Calculations on a Se vacancy with added 2 F near the interface of amorphous Al2O3 on monolayer WSe2 (1.6 Å from interface 1, on the WSe2 monolayer side) with HSE06+D3(BJ) (remark: one site in one model; shallow levels aren't counted; the passivant doesn't stay bonded at the defect; includes a wider rearrangement of the stack) yield a stable defect charge at EF = EV of 1L-WSe2 of 0.00 e and a ground-state defect charge q with εF at the monolayer WSe2 conduction-band minimum of -3 e. With r²SCAN, we obtain for an O atom (bonded to 2 In and 1 Zn; to 2 In and 2 Zn without the defect; 3.51 Å from the defect) at an O vacancy holding one H (charge +1; as H on metal; the missing O was bonded to 1 In and 3 Zn; nearest metals In at 1.8 Å, Zn at 2.1 Å, Zn at 2.3 Å, Zn at 3.1 Å and Zn at 3.3 Å) in In-Zn-O in the amorphous phase (In:Zn at. ratio 1:1) (remark: not checked against measurements; a learned potential made the glass; includes a lasting rearrangement of the glass; without the cell's charged background, about 0.2 eV higher per unit of positive charge; with the core hole its sign may differ) a ΔEB(O 1s, initial state) with respect to the pristine-film O average of -0.29 eV and an initial-state oxygen 1s core-electron binding energy minus that of the same atom without the defect of -0.42 eV. Calculations on a Si atom (bonded to 1 H at 1.48 Å, 1 N at 1.77 Å and 2 C at 1.91 to 1.92 Å; 3.4 Å from the defect's centre; 0.7 Å into the 4H-SiC from the interface) at interstitial H (charge +1; at the interface) in a stack of nitrided SiO2 on 4H-SiC(11-20) with HSE06 ΔSCF (remark: atoms' shifts narrowly missed their lab check; one small model of the interface; the frozen core made Si's shifts 12% too large in test molecules) yield a change in the same atom's Si 2p binding energy on introducing the defect of 0.53 eV. Calculations on the point defect Sr_Hf in ferroelectric orthorhombic HfO2 (total magnetic moment 0 μB for q = 0 and 1 μB for q = -1) with r²SCAN (remark: one charge is never the lowest (negative U)) yield a configuration coordinate displacement ΔQ for the 0/-1 transition of 6.79 amu^½ Å and a max. atomic displacement, 0/-1 of 0.43 Å. Calculations on gaseous AlCl(NMe2) (name: chloro(dimethylamido)aluminium) with G0W0@ωB97X-D3(BJ)//ωB97X-D3(BJ) (remark: not checked against measurements) yield a negative of the energy of occupied level 13 relative to vacuum, counted from the highest, degenerate levels grouped of 23.1 eV, a negative of the energy of occupied level 14 relative to vacuum, counted from the highest, degenerate levels grouped of 24.6 eV and a negative of the energy of occupied level 15 relative to vacuum, counted from the highest, degenerate levels grouped of 27.6 eV. Calculations on V_In close to the interface of HfO2 and In-terminated InAs(001) (6.7 Å into the InAs from interface 2, the lower cation-terminated (001) face of InAs against HfO2, at a site bonded to 4 As, Fermi level at the VBM of InAs, against tetragonal In) with HISS (remark: one site in one model; a broken-symmetry spin state; a hybrid's energy for a metal is a doubtful reference; not checked against measurements) yield a formation energy for a defect charge of -1 of 4.65 eV. With HSE06, we obtain for Hf_Al–Hf_Al in AlN (ground-state structure at each charge state q) (remark: the spin is unsure; not checked against measurements) an ε(+1/0) − E_VBM at ΔV/V = -1.5% (hydrostatic) of 4.395 eV, an ε(+1/0) − E_VBM at ΔV/V = +1.5% (hydrostatic) of 4.375 eV, a defect level E(+1/0) − Ev, (001) biaxial strain of +2% of 4.081 eV, a (+1/0) charge transition level above the VBM at -1% strain under uniaxial stress along [100], most favorable defect orientation of 4.418 eV and a (+1/0) charge transition level above the VBM at +1% strain under uniaxial stress along [100], most favorable defect orientation of 4.310 eV. Calculations on an O atom (bonded to 3 In; 2.44 Å from the defect) at interstitial H (charge +1; as a hydroxyl; nearest metals Ga at 2.4 Å, In at 2.6 Å, In at 2.7 Å, In at 3.4 Å and In at 3.6 Å) in In-Ga-O in the amorphous phase (In:Ga at. ratio 3:1) with LAK on r²SCAN geometries (remark: such values missed their lab check; a learned potential made the glass) yield an oxygen-17 quadrupolar coupling C_Q of 4.10 MHz. Calculations on the point defect Ga_i in cubic TiN (Fm-3m) with optB86b-vdW on r²SCAN geometries (remark: not checked against measurements) yield a Ga defect formation energy (reference: elemental bulk Ga) of 10.32 eV. With rev-vdW-DF2//r²SCAN+rVV10, we obtain for the reaction HCl(g) → HCl(surface, split or whole) on initially bare hexagonal La2O3(0001), after adsorbing 3.3 HCl per nm² (1.20 nm² cell) (remark: not checked against measurements; a rebuilt layer, which a real surface needn't reach) a ΔEr averaged over coverage from 0 to this value of -2.05 eV and a mean ΔE_rxn from 1.7 nm⁻² up to this coverage of -2.29 eV. Calculations on Zn_Cu–Na_Cu in cubic Cu2O (Pn-3m) (charge +1, atom: Zn with 2 O at 1.83 to 1.86 Å, part of the defect) with HSE06 ΔSCF on r²SCAN geometries (remark: such values missed their lab check, which had only other elements) yield a Zn 2p core-level binding energy shift relative to substitutional Zn on the Cu site in charge state +1 of -0.29 eV. With r²SCAN, we obtain for ordered Mg-for-Cu substitution (1 per 16 Cu sites) in Cu (Fm-3m) (charge-neutral Cu15Mg supercell (Im-3m)) an average lattice parameter a referred to the host unit cell of 3.609 Å. Calculations on one impact of a neutral 5 eV Cl atom on bare (110) face of Mo (normally incident, aimed 0.87 Å from a top-layer Mo atom and 0.84 Å from one 2.1 Å deep, substrate temperature 0 K, depths relative to the highest substrate atom, negative above it) with r²SCAN molecular dynamics (remark: one trajectory, not a mean) yield an instantaneous depth of the bombarding particle 1.3 fs into the trajectory of -3.42 Å, an instantaneous depth of the bombarding particle 11.1 fs into the trajectory of -2.79 Å, an instantaneous depth of the bombarding particle 20.4 fs into the trajectory of -2.15 Å, an instantaneous depth of the bombarding particle 32.3 fs into the trajectory of -1.47 Å, an instantaneous depth of the bombarding particle 46.8 fs into the trajectory of -1.43 Å and an instantaneous depth of the bombarding particle 59.9 fs into the trajectory of -1.69 Å. Calculations on a Zn atom (bonded to 4 O; 2.59 Å from the defect) at an O vacancy with one H 3.7 Å away (charge -1; as H on metal; the missing O was bonded to 2 In and 2 Zn; the metals nearest to the vacant site are Zn at 1.8 Å, In at 2.0 Å, Zn at 2.3 Å, In at 2.7 Å and In at 3.4 Å) in amorphous In-Ga-Zn-O (In:Ga:Zn = 5:1:6) with r²SCAN (remark: not checked against measurements; a learned potential made the glass; it may ionize in a larger cell; metals trap two of the electrons, and in HSE06 such forms are almost never as stable as charge +1; without the cell's charged background, about 0.2 eV higher per unit of positive charge; with the core hole its sign may differ) yield a ΔEB(Zn 1s, initial state) with respect to the pristine-film Zn average of -0.03 eV and an initial-state zinc 1s core-electron binding energy minus that of the same atom without the defect of 0.09 eV. With HISS, we obtain for the point defect N_O in rhombohedral perovskite LaAlO3 (total magnetic moment 2 μB for q = +1 and 1 μB for q = 0) (remark: one charge is never the lowest (negative U); the spin is unsure; such values missed their lab check) a vertical optical emission energy, conduction band to defect, charge +1 before capture of 3.17 eV, a vertical photoionization energy for electron emission from charge state 0 of 5.50 eV, a photon energy of vertical emission on hole capture at charge 0, if radiative of 0.66 eV and an E_abs for hole photoemission to the valence band from q = +1 (vertical) of 2.99 eV. Calculations on a bilayer of MoSiGeN4 (N-Si-N-Mo-N-Ge-N from the bottom) on MoSi2N4 sliding from AbBcBbA BaAcAaB to AbBcBbA CbBaBbC stacking (anion positions in capital letters, lowest plane first, strained to remove the lattice mismatch) with rev-vdW-DF2 (remark: not checked against measurements) yield an a of 2.928 Å, a shift in the vacuum electrostatic potential step, Δ(V_above − V_below) of -0.2 mV, a switchable vertical polarization in 2D (half the absolute difference in areal dipole density between the two states) of 0.001 pC/m and a peak interlayer shear stress (out of AbBcBbA BaAcAaB stacking) of 1182 MPa. Calculations on an ordered monolayer of the amine C8H19N (R-NH2 → RNH2*, R = octyl) on bare rutile GeO2(110) (4.2 molecules per nm², 3 per cell) with rev-vdW-DF2 (remark: this kind of calculation missed its lab check; sensitive to the slab's thickness; such tilts were far too large; not every molecule is bonded to the surface) yield a mean tilt angle θ of the tails relative to the surface normal of 36.3 degrees. Calculations on P21/c HfO2 with 3.12% of the cations replaced by Sr and 3.12% by Mo (stress-free, Hf30SrMoO64 SQS supercell, one configuration) with HSE06 on r²SCAN+rVV10 geometries (remark: not checked against measurements) yield an offset of the highest occupied level from that of the polar Pca2_1 phase, aligned at the anions of -0.02 eV and a CBM relative to the polar Pca21 phase's CBM, anion-aligned of -0.15 eV. Calculations on a Zn atom (bonded to 4 O; 2.41 Å from the defect) at two interstitial H from a split H2 (charge 0; as one H on metal and a hydroxyl; the metals nearest to either H are Zn at 1.6 Å, Zn at 2.4 Å, Zn at 2.4 Å, Zn at 2.5 Å and In at 2.6 Å) in amorphous In-Zn oxide (In:Zn = 1:2) with LAK on r²SCAN geometries (remark: such values missed their lab check; a learned potential made the glass) yield a nuclear quadrupole coupling constant C_Q of ⁶⁷Zn of 19.9 MHz. With r²SCAN, we obtain for an O atom (bonded to 1 Ga and 3 Zn; to 1 Ga and 2 Zn without the defect; 2.77 Å from the defect) at an O vacancy with one H 4.1 Å away (charge -1; as H on metal; the missing O was bonded to 2 Ga and 1 Zn; the metals nearest to the vacant site are Zn at 1.3 Å, Ga at 1.4 Å, Ga at 2.5 Å, Ga at 3.3 Å and Ga at 3.7 Å) in Ga-Zn-O in the amorphous phase (Ga:Zn at. ratio 2:1) (remark: not checked against measurements; a learned potential made the glass; metals trap two of the electrons; includes a lasting rearrangement of the glass; without the cell's charged background, about 0.2 eV higher per unit of positive charge; with the core hole its sign may differ) a ΔEB(O 1s, initial state) with respect to the pristine-film O average of -0.02 eV and an initial-state oxygen 1s core-electron binding energy minus that of the same atom without the defect of 0.05 eV. Calculations on the reaction Ti(CH3)Cl3* → TiCl3* + CH3* on Al-terminated γ-TiAl(110) precovered with 6.6 C2H5 per nm² (slab area 1.37 × 10⁻¹⁴ cm² per cell) with r²SCAN+rVV10//rev-vdW-DF2 (remark: the same calculation in rev-vdW-DF2 missed its lab check on clean surfaces' barriers; the barrier may be far too high, as the path may not begin at the reactant's lowest pose; the surface itself rearranges; the energy of spin polarization is rev-vdW-DF2's; the layer rearranges into a higher form than its reference, and a lower one may exist; may include a further rebuilding of the surface; the slab's lower magnetic state isn't used) yield a transition-state energy relative to the gas-phase reactant of 2.43 eV. Calculations on an In atom (bonded to 5 O at 2.09 to 2.26 Å) in amorphous In-Ga-Zn-O (In:Ga:Zn = 10:1:1) (quenched structure 7, no defects) with r²SCAN (remark: such values missed their lab check, which had only other elements; a learned potential made the glass) yield a nuclear quadrupole interaction constant C_Q(¹¹⁵In) of 199 MHz and a quadrupolar asymmetry parameter ηQ of 0.83. With r²SCAN+rVV10, we obtain for SrO-terminated tetragonal SrTiO3(001), initially bare, with 5.0 O per nm² each replaced by 2 Cl (periodic surface cell, 1.21 nm² in area) (remark: a rebuilt layer, which a real surface needn't reach) a back-bond scission count per cell of 14. Calculations on an Al vacancy near the interface of pseudomorphic Al0.25Ga0.75N on GaN(0001) (6.1 Å into the Al0.25Ga0.75N from interface 2, the N face, (000-1), of GaN against Al0.25Ga0.75N, at a site bonded to 4 N) with r²SCAN (remark: one site in one model; the defect moves or rebonds away from this site; a broken-symmetry spin state; the same calculation in HSE06 missed its lab check) yield an effective correlation energy U_eff at charge state +2 of -0.32 eV and an effective correlation energy U_eff at charge state +1 of -0.02 eV. With HSE06 (partly with r²SCAN force constants) + T-matrix and Boltzmann transport, we obtain for the point defect La_C in 4H-SiC (P6_3mc) (4H, C(h) site, q = +3, La off-center, no phonon–carrier scattering, defect density 1e20 cm⁻³, orientational average) (remark: the same calculation in r2SCAN missed its lab check on dopants that give free carriers; the defect's scattering is probably a little low; from a small supercell, whose images affect the defect strongly) a reduction in lattice thermal conductivity at 300 K of 78 % and an additional thermal resistivity at 300 K of 7.5 m K/kW. With DD-RSH-CAM, we obtain for the point defect K_Cd in cubic Mg3CdTe4 (P-43m) (ordered alloy) (remark: not converged with the cell's size; a lower state may be missing; this method missed its lab check on levels) a ZPL position for electron capture by a center of charge 0 of 2.54 eV, a relaxation energy for electron capture in charge state 0 of 0.33 eV, a mean phonon energy Eph for capture of an electron by the 0 charge state of 23 meV, a classical electron capture barrier ΔEb (initial charge 0) of 3.69 eV, a PL band maximum ħω_max for radiative capture of a CBM electron in charge state 0 of 2.21 eV and an emission linewidth at 300 K for electron capture by the 0 charge state of 0.32 eV. With r²SCAN, we obtain for Mn diffusion along the Cu(111)/O-terminated α-Al2O3(0001) coincidence interface (13:4 heterointerface supercell, azimuthal angle 13.9°, misfit strain of -4.2% and -4.2% accommodated in Al2O3) (remark: this method missed its lab check; an idealized interface; metastable, as the host can rebuild around the defect) an energy of the Mn_Cu–V_Cu pair relative to the most stable Mn state there of 0.00 eV. Calculations on TaF5 on the Si(100)-(2×1):Cl surface, one Cl on every dimer atom (coverage 0.85 per nm², reacted: TaF5Cl (with Cl from the surface, on Si)) with rev-vdW-DF2//r²SCAN+rVV10 (remark: not checked against measurements; counts from the monomer, though the vapour can be largely dimers; other products may be lower) yield a reaction energy for chemisorption from the gas, with reaction at the surface (negative = exothermic) of -0.27 eV. With LAK on r²SCAN geometries, we obtain for an O atom (neighbours Ga at 1.83 Å (which has 4 O), Ga at 1.86 Å (4 O), Zn at 2.09 Å (3 O); 3.44 Å from the defect) at an O vacancy holding one H (charge 0; as H on metal; the missing O was bonded to 1 Ga and 3 Zn; nearest metals Zn at 1.8 Å, Ga at 1.9 Å, Zn at 1.9 Å, Zn at 2.0 Å and Zn at 3.7 Å) in Ga-Zn-O in the amorphous phase (Ga:Zn at. ratio 1:1) (remark: not checked against measurements; a learned potential made the glass; it may ionize in a larger cell; this form is never the stable one in HSE06) a ¹⁷O isotropic hyperfine coupling constant of -90.0 MHz, a ¹⁷O hyperfine coupling Axx (smallest-magnitude principal value) of -83.0 MHz, an intermediate-magnitude principal value of the ¹⁷O hyperfine tensor of -83.0 MHz and a largest-magnitude ¹⁷O A-tensor principal component of -104 MHz. Calculations on C_i–S_C in diamond (C) (charge +1, spin 1/2, about C1 symmetry, nucleus: S with 5 C at 1.65 to 1.78 Å, part of the defect, 2.79 Å from the atom with the most spin) with HSE06 (remark: the isotropic part lacks core polarization) yield a ³³S A-tensor eigenvalue with the smallest absolute value of 0.00 MHz, a principal component of A(³³S) with the second-largest magnitude of -1.95 MHz and a ³³S principal hyperfine coupling constant of largest magnitude of -2.80 MHz. With PBEsol, we obtain for Cr_i migration in c-BN (path: the lowest for long-range travel, charge +2) (remark: not checked against measurements) a migration energy barrier of 2.07 eV, an activation volume for migration (positive when the barrier increases with pressure) of 1.2 Å³, a strain derivative of the migration barrier for biaxial strain in the (001) plane (tensile positive), minimum over orientations of -53 meV/%, a maximum ∂Em/∂ε_biax over orientations, (001) plane, tensile strain positive of -26 meV/%, a lower limit over orientations of the slope of hopping barrier versus tensile strain, uniaxial loading along [110] of -217 meV/% and a maximum strain derivative of the migration barrier over orientations, uniaxial stress along [110] (tensile strain positive) of 191 meV/%. Calculations on substitutional W on an Zn site with added H near the amorphous Al2O3/amorphous InGaZn4O7 interface (0.0 Å into the a-Al2O3 from interface 1) with r²SCAN (remark: one site in one model; the passivant doesn't stay bonded at the defect; its depth differs with its charge; not checked against measurements) yield a H binding energy relative to interstitial H 6.9 Å into a-InGaZn4O7, positive if bound, EF at the VBM of a-InGaZn4O7 of -0.79 eV, a H dissociation energy to interstitial H 6.9 Å into a-InGaZn4O7, EF at mid-gap of a-InGaZn4O7 of -0.79 eV and an energy to release H to an interstitial site 6.9 Å into amorphous InGaZn4O7, Fermi level at the CBM of amorphous InGaZn4O7 of -0.88 eV.